{"compound": "OH-terminated amorphous SiO2 (4.1 OH nm⁻²)", "system": "reaction O-H* + HfCl4 → O-HfCl3* + HCl at a full inhibitor layer of pivalic acid (bound by tBuCOOH + OH* → C5H9O2* + H2O; 2.8 per nm²), less one molecule per cell,, surface cell area 1.45 nm², p = 10 Pa", "method": "transition-state theory on r2SCAN+rVV10", "remark": "not checked against measurements; one patch of a glass that a learned potential made; the slab has a lower form; with estimated vibrations", "Arrhenius Ea of the reaction from the adsorbed state at 250 °C [eV]": 0.53, "base-10 logarithm of the Arrhenius A factor for reaction from the adsorbed precursor state in s⁻¹ at 250 °C": 13.1, "common logarithm of the forward reaction rate coefficient (per second, from the adsorbed state) at 250 °C": 8.0, "common logarithm of the rate coefficient for the reverse process (per second) at 250 °C": 10.1, "−kB d ln k_des/d(1/T) of the gaseous product at 250 °C [eV]": 0.38, "log10 of the attempt frequency for desorption of the volatile product in s⁻¹ at 250 °C": 15.6}
{"compound": "β-Si3N4(0001) with 6.0 OH and 6.0 NH per nm², carrying the product of Mo(CO)6 → Mo(CO)5* + CO", "system": "reaction Mo(CO)5* + H2 → Mo(CO)5(H2) (which leaves the surface), 1.50 nm² cell, gas at 10 Pa", "method": "transition-state theory on optB88-vdW//r2SCAN+rVV10", "remark": "not checked against measurements; the saddle may be that of another motion; the slab has a lower form", "Arrhenius Ea of the reaction from the adsorbed state at 250 °C [eV]": 0.66, "common logarithm of the forward reaction rate coefficient (per second, from the adsorbed state) at 250 °C": 6.4, "common logarithm of the rate coefficient for the reverse process (per second) at 250 °C": 8.9, "decadic logarithm of the reaction probability per incident molecule at 250 °C": -6.5}